DFT results

According to rVV10, neutral Cu at an interstitial site in BeY₃CrS₇ [P6₃] (24-atom cell, from the pure elements) (remark: not the ground state; doubtful: it includes the strain energy of another functional's geometry) has a formation energy of 0.92 eV.

At the r2SCAN+D3(BJ) level, an I substitutional on Cl (site 1 of 2) in Bi₂STeCl₂ [P3m1] (1 in 8) shows an a-axis lattice constant of 4.157 Å, a unit-cell edge length c of 12.58 Å, an average bond length at the dopant site (3 nearest neighbors) of 3.234 Å and a change in average atomic volume of 2.760 %.

According to r2SCAN+SOC, a TiPt₅(100) slab [Cmmm] (5.8 Å film) has a theoretical energy gap of 0.00 eV.

At the HSE level, Ra2TlTaO6 [Fm-3m] shows an atomic volume of 15.3 Å3/atom.

At the SevenNet-l3i5 (machine-learned potential) level, ZrTiPd6 [P63/mmc] shows a Debye temperature from elastic constants of 294.2 K.

At the HSE level, a barium zirconium oxide(101̄0) slab [R3̄c] (3.4 Å film) shows an average nearest-neighbour interatomic distance of 2.037 Å, a vertical distance between the film's topmost and bottommost nuclei of 3.978 Å and a shortest interatomic contact of 1.864 Å.

At the HSE level, BaSr₃Mg₂Si₄O₁₄ [Cm] shows an average nearest-neighbor distance around Ba (CN = 8) of 2.783 Å and an average nearest-neighbor distance around Sr (CN = 8) of 2.679 Å.

At the GGA-PBEsol level, the (010) surface of ScPd6Ga2 [C2/m] (6.7 Å film) shows an electron work function of 4.54 eV.

At the MACE-MPA-0 (machine-learned potential) level, a B substitutional on N in Hf₂InN [R3̄m] (1 in 7) shows a substitution energy E_sub of 2.05 eV.

According to r²SCAN, a neutral N-site vacancy (site 4 of 5) in Nb₅WCN₅ [Cm] (36-atom cell) has a N(E) within ~0.4 eV of EF of 0.260 states/eV per atom.

At the PET-OMAD-S (machine-learned potential) level, BaAg₃Sb₂ [C2/m] shows a compression modulus of 54 GPa.

According to r²SCAN, Zr₂Zn₃Al₂Sn [F222] has an average nearest-neighbor distance around Sn (CN = 12) of 2.926 Å.